{"formula": "CoCp(CO)2 adsorbed on Co/Si-terminated CoSi(100) precovered with 1.9 (Cp) per nm²", "case": "slab cell with a surface area of 1.56 nm²", "xc": "RPBE//rev-vdW-DF2", "remark": "the same calculation in rev-vdW-DF2 missed its lab check on clean surfaces; an adsorbed state may be short-lived", "adsorption energy (negative if bound) [eV]": -0.07, "change in adsorption energy from the clean surface (positive if weaker) [eV]": 0.72}
{"formula": "In-Ga-Zn oxide (amorphous, 2:3:1 metal atomic ratio)", "case": "O atom (bonded to 1 In and 2 Ga; 3.29 Å from the defect) at an O vacancy (charge +2; the missing O was bonded to 2 In and 2 Ga; nearest metals Ga at 2.4 Å, In at 2.5 Å, Ga at 2.6 Å, In at 2.9 Å and In at 3.6 Å)", "xc": "HSE06 on r2SCAN geometries", "remark": "such values missed their lab check; a learned potential made the glass", "quadrupole coupling C_Q of ¹⁷O [MHz]": 6.84}
{"formula": "additional bismuth atom in the amorphous Ta50C25N25 matrix", "case": "largest-void insertion with ionic relaxation, mean of the per-site values", "xc": "r2SCAN", "remark": "a learned potential made the glass", "Bader charge of Bi (at the easiest hop's saddle) [e]": -0.21, "Bader volume of Bi (at the easiest hop's saddle) [Å³]": 24.0, "magnetic moment of Bi (at the easiest hop's saddle) [μB]": 0, "distance from Bi to its nearest atom (at the easiest hop's saddle) [Å]": 2.51}
{"formula": "dissociation of adsorbed CH2NH2 into CHNH2* and H* on Al-terminated ZrAl3(110) (D0₂₃ structure)", "xc": "r2SCAN+rVV10//rev-vdW-DF2", "remark": "the same calculation in rev-vdW-DF2 missed its lab check", "activation barrier from the adsorbed reactant [eV]": 1.51}
{"formula": "In-Ga-Zn oxide (amorphous, 2:1:2 metal atomic ratio)", "case": "O atom (bonded to 2 In and 1 Zn; 3.40 Å from the defect) at an O vacancy with one H 3.5 Å away (charge -1; as H on metal; the missing O was bonded to 1 In, 1 Ga and 1 Zn; the metals nearest to the vacant site are Zn at 1.7 Å, In at 1.9 Å, In at 2.4 Å, Zn at 3.3 Å and In at 3.4 Å)", "xc": "r2SCAN", "remark": "such values missed their lab check; a learned potential made the glass; it may ionize in a larger cell; metals trap two of the electrons, and in HSE06 such forms are almost never as stable as charge +1", "quadrupole coupling C_Q of ¹⁷O [MHz]": 5.34, "field-gradient asymmetry η": 0.37}
{"formula": "Ge (germanium)", "sg": "Fd-3m, No. 227", "case": "B_i at the 30° Shockley partial, Burgers vector 1/6⟨112⟩, line along ⟨110⟩, glide plane (111), core structure: glide set, with its core atoms paired along the line, one defect per 16.1 Å of line", "xc": "dielectric-dependent r2SCAN hybrid on r2SCAN geometries", "remark": "the same calculation in r2SCAN missed its lab check in Si; an electronic state is unsure", "binding energy to the dislocation (positive if they attract, Fermi level at mid-gap, charge -1 at the core and +1 in the bulk) [eV]": 1.60}
{"formula": "HfO2/SiO2 on Si0.75Ge0.25(001) strained to Si", "case": "Si atom (bonded to 1 H at 1.47 Å, 2 Si at 2.34 to 2.35 Å and 1 Ge at 2.38 Å; bonded to the added H; 4.6 Å into the Si0.75Ge0.25 from the Si0.75Ge0.25/SiO2 interface at the channel's upper face) at a Si vacancy with added 4 H (charge 0; 3.0 Å into the Si0.75Ge0.25 from the Si0.75Ge0.25/SiO2 interface at the channel's upper face) in a stack", "xc": "HSE06 ΔSCF", "remark": "atoms' shifts narrowly missed their lab check; one small model of the interface; the alloy is an ordered stand-in; the frozen core made Si's shifts 12% too large in test molecules", "core-level Si 2p binding-energy shift (relative to the mean line inside the Si0.75Ge0.25 without the defect) [eV]": -0.01}
{"formula": "individual Rh adatom at the Pt(111) B-step with triangular microfacets", "xc": "transition-state theory on r2SCAN+rVV10 with PBEsol's prefactor", "remark": "this method missed its lab check on barriers; functionals disagree on its spin; the slab's magnetism may be an artefact", "rate per path of descending the step by a hop (25 °C) [s⁻¹]": 61, "rate per path of descending the step by a hop (100 °C) [s⁻¹]": 8500, "rate per path of descending the step by a hop (250 °C) [s⁻¹]": 2.3e+06, "rate per path of descending the step by a hop (400 °C) [s⁻¹]": 5.3e+07}
{"formula": "cubic yttria", "case": "yttrium-site antimony (Sb_Y), charge +1, spin 1/2, on the Y site with 6 O at a mean 2.28 Å, about C3 symmetry, nucleus: Y with 6 O at 2.24 to 2.33 Å, 4.01 Å from the atom with the most spin, mean of 3 alike", "xc": "DD-PBE0 on HSE06 geometries", "remark": "this charge is never the stable one; the isotropic part lacks core polarization", "isotropic ⁸⁹Y hyperfine coupling a [MHz]": -2.23, "axial ⁸⁹Y hyperfine coupling b (A∥ = a + 2b) [MHz]": -0.31}
{"formula": "Pt at the Σ7 (21-30)[0001] symmetric tilt grain boundary in hcp Ru", "case": "one solute atom per 0.61 nm²", "xc": "PBEsol", "remark": "only its sign in r2SCAN was checked against measurements; the host has moments that may be an artifact", "Rice-Wang change in the work of separation per solute atom (negative if embrittling) (solute at its most stable site on either fracture surface) [eV]": -0.49}
{"formula": "bare (110) face of W", "case": "one impact of a neutral 50 eV Ar atom, impact at 30° to the surface normal on a slab at 0 K, incoming line at perpendicular distances of 1.73 and 0.96 Å from two uppermost W atoms, depth positive below the highest host atom and negative above", "xc": "r2SCAN molecular dynamics", "remark": "one trajectory, not a mean", "distance from the projectile to its nearest atom (at 26.8 fs) [Å]": 1.52, "distance from the projectile to its nearest atom (at 29.2 fs) [Å]": 1.44, "distance from the projectile to its nearest atom (at 43 fs) [Å]": 1.99, "distance from the projectile to its nearest atom (at 57.1 fs) [Å]": 2.28, "distance from the projectile to its nearest atom (at 77 fs) [Å]": 3.64, "distance from the projectile to its nearest atom (at 90.1 fs) [Å]": 4.78}
{"formula": "surface Al(CH3)3 splitting into Al(CH3)2 and CH3, all adsorbed, on Al/Ni-terminated NiAl(110) precovered with 3.2 PF3 per nm²", "case": "slab cell with a surface area of 0.94 nm²", "xc": "rev-vdW-DF2", "remark": "this method missed its lab check on clean surfaces' barriers", "reverse activation barrier from the separately adsorbed products [eV]": 0.52, "energy of the transition state relative to the gas-phase reactant [eV]": -0.40, "energy of the transition state less that on the clean surface, both relative to the gas [eV]": 0.38}
{"formula": "Pca2₁ Hf0.5Zr0.5O2 with 3.12% Al on cation sites and 1.56% H on anion sites", "case": "relaxed lattice parameters and positions (zero stress), one Zr16Hf15AlO63H SQS, no configurational averaging", "xc": "r2SCAN+rVV10", "remark": "not checked against measurements", "mean optical permittivity": 4.88}
{"formula": "cleavage of cyclo[CH(CH3)CH2CH2CH2CH2]* to cyclo[C(CH3)CH2CH2CH2CH2]* + H* on HfSi(210), Si termination, with axis lengths b < c < a", "xc": "RPBE//rev-vdW-DF2", "remark": "not checked against measurements", "reaction energy (each species adsorbed separately) [eV]": 0.93}
{"formula": "AlN (aluminum nitride)", "case": "interstitial hydrogen adjacent to aluminum-site titanium (H_i–Ti_Al), charge +1, spin 1/2, about Cs symmetry, nucleus: N with 1 H at 1.03 Å, 3 Al at 1.96 to 1.98 Å and 1 Ti at 2.14 Å, 2.14 Å from the atom with the most spin", "xc": "r2SCAN on HSE06 geometries", "remark": "this charge is never the stable one; in a test radical the isotropic part was over 25% off the all-electron value", "isotropic ¹⁴N hyperfine coupling a [MHz]": -0.77, "axial ¹⁴N hyperfine coupling b (A∥ = a + 2b) [MHz]": 1.07}
{"formula": "amorphous In-Zn oxide (In:Zn = 1:5)", "case": "O atom (neighbours Zn at 1.92 Å (which has 4 O), Zn at 1.95 Å (3 O), Zn at 2.04 Å (4 O), Zn at 2.08 Å (4 O); 3.32 Å from the defect) at an O vacancy (charge 0; the missing O was bonded to 1 In and 3 Zn; nearest metals Zn at 1.7 Å, In at 1.8 Å, Zn at 2.1 Å, Zn at 2.2 Å and Zn at 3.2 Å)", "xc": "r2SCAN", "remark": "such values missed their lab check; a learned potential made the glass; includes a lasting rearrangement of the glass", "quadrupole coupling C_Q of ¹⁷O [MHz]": 3.66, "field-gradient asymmetry η": 0.10}
{"formula": "Si(111), with one H on each top Si atom, then modified (added HF: 5.2 per nm²)", "case": "recoil ejection of SiF3 from the surface, kick along the outward normal to the group SiF3 as a whole, which has 1 Si-Si bond to the surface and whose Si lies 1.13 Å below the highest atom, 1.15 nm² cell at 0 K, one trajectory after a recoil of 6.271 eV, the departing fragment being the kicked atoms with any ligands that hung on them, less any that have broken away", "xc": "r2SCAN molecular dynamics", "magnetic moment within the departing fragment's atomic spheres (at 14.8 fs) [μB]": 0.00, "magnetic moment within the departing fragment's atomic spheres (at 28.3 fs) [μB]": 0.00, "magnetic moment within the departing fragment's atomic spheres (at 43.3 fs) [μB]": 0.00, "magnetic moment within the departing fragment's atomic spheres (at 61.3 fs) [μB]": 0.00, "magnetic moment within the departing fragment's atomic spheres (at 82.3 fs) [μB]": 0.00, "magnetic moment within the departing fragment's atomic spheres (at 109.3 fs) [μB]": 0.00}
{"formula": "thermal ALD of RuAl on Al/Ru-terminated RuAl(110) from Ru(dmbd)(CO)3, then Al(C2H5)3", "case": "doses: 10 Pa for 2 s then 100 Pa for 10 s, with 5 s purges, dmbd: 2,3-dimethylbutadiene", "xc": "a mean-field microkinetic model on rev-vdW-DF2 (worse than guessing on published processes)", "remark": "this model missed its lab check; the model has no sink for the precursor's carbon, so any that stays limits growth; no growth of RuAl, with solid C favoured; that may be false, as this functional puts deposition too far uphill; not yet steady", "net Al growth per cycle (400 °C) [atoms/nm²]": 0.045, "net Ru growth per cycle (400 °C) [atoms/nm²]": 0.00}
{"formula": "β-silicon nitride", "sg": "P63/m, No. 176", "case": "antisite silicon on the nitrogen sublattice adjacent to nitrogen-site carbon (Si_N–C_N), charge -1, spin 1/2, on the N site with 3 Si at a mean 1.73 Å and the N site with 3 Si at a mean 1.73 Å, about C1 symmetry, nucleus: Si with 3 N at 1.74 to 1.79 Å and 1 C at 1.86 Å, 2.79 Å from the atom with the most spin", "xc": "PBEsol on HSE06 geometries", "remark": "this charge is never the stable one; the isotropic part lacks core polarization", "isotropic ²⁹Si hyperfine coupling a [MHz]": -19.7, "axial ²⁹Si hyperfine coupling b (A∥ = a + 2b) [MHz]": -5.07}
{"formula": "clean diamond(100)-(2×1) surface with symmetric dimers", "case": "Si atom (in Cl3Si; bonded to 3 Cl, and to C of the surface) of reacted SiCl4 (split into Cl3Si (on C) and Cl (on C)), surface coverage 0.99 nm⁻²", "xc": "HSE06 ΔSCF on r2SCAN+rVV10 geometries", "remark": "its lab check passed, but had no case like this; other products may be lower", "core-level Si 2p3/2 binding energy (from the vacuum level of the adsorbate-free surface, calibrated to one measured line) [eV]": 108.47}
{"formula": "In-Ga-Zn oxide (amorphous, 1:1:2 metal atomic ratio)", "case": "O atom (bonded to 2 In and 1 Zn; 3.42 Å from the defect) at an O vacancy holding one H (charge +1; as H on metal; the missing O was bonded to 2 In and 2 Zn; nearest metals Zn at 1.7 Å, In at 2.2 Å, In at 2.5 Å, Zn at 2.7 Å and Ga at 3.2 Å)", "xc": "r2SCAN", "remark": "such values missed their lab check; a learned potential made the glass", "quadrupole coupling C_Q of ¹⁷O [MHz]": 3.64, "field-gradient asymmetry η": 0.10}
{"formula": "O interstitial in low-density amorphous InGaZnO4 (5.53 g/cm³)", "case": "at a site where it rests at charge 0 as a peroxide ion, with O bonded to Zn at 1.89 Å, In at 2.10 Å, and O bonded to Ga at 1.88 Å, Zn at 2.13 Å", "xc": "r2SCAN", "remark": "a learned potential made the glass; not checked against measurements, and a related check on crystals missed; the RPA puts such levels lower in energy; one site in one model", "transition level below conduction band (0/-2) [eV]": 0.96}
{"formula": "gas-phase dissociation SbH2(OtBu)⁺ → SbH(OtBu)⁺ + H", "xc": "ωB97M-V//ωB97X-D3(BJ)", "remark": "not checked against measurements; the ion is at best metastable", "dissociation energy at 0 K [eV]": 1.48}
{"formula": "Si4O5N2 on Si(001)", "case": "added O atom (bonded to 2 Si at 1.63 Å with an angle of 148°; 0.6 Å into the Si from the interface) at a regular Si-Si bond with added O (charge 0; 0.9 Å into the Si from the interface) in a stack", "xc": "HSE06 ΔSCF", "remark": "atoms' shifts narrowly missed their lab check; one small model of the interface; includes this model's interface dipole", "core-level O 1s binding-energy shift (relative to the mean line inside the amorphous Si4O5N2 without the defect) [eV]": -1.12}